DFT results

compound & space group & system & functional & remark & formation enthalpy [eV] \\
\hline
Pd5Cu2Sb & Fmmm & neutral Sb-on-Pd antisite (site 2 of 3), 32-atom cell, from the pure elements & HSE06 hybrid DFT & doubtful: it includes the strain energy of another functional's geometry & 0.31 \\